Calculated properties

According to r2SCAN meta-GGA, Cl at the N position in CaRhN [P4/mmm, tetragonal] (1 out of 8) has a cell length a of 3.641 Å, a c-axis lattice parameter of 3.809 Å, an average of the 2 shortest interatomic distances from the doping site of 2.233 Å and a change in cell volume per atom of 4.665 %.

According to r2SCAN meta-GGA, Ge at the Ga position in Ti₂Ru₃Ga [P3̄m1, trigonal] (1 out of 6) has a cell length a of 4.306 Å, a c-axis lattice parameter of 10.50 Å, an average of the 14 shortest interatomic distances from the doping site of 2.796 Å and a change in cell volume per atom of -0.052 %.

At the r2SCAN meta-GGA level, Mn₂ZnGa [P4/mmm, tetragonal] shows a cell length a of 3.855 Å and a c-axis lattice parameter of 3.684 Å.

According to DFT (PBEsol), In₃Al₂P₄As [Imm2, orthorhombic] has a cell length a of 4.060 Å, a unit cell dimension b of 4.070 Å, a c-axis lattice parameter of 28.74 Å, a ρ of 4.176 g/cm3, an average distance from each atom to its closest neighbor of 2.456 Å and a smallest interatomic separation of 2.395 Å.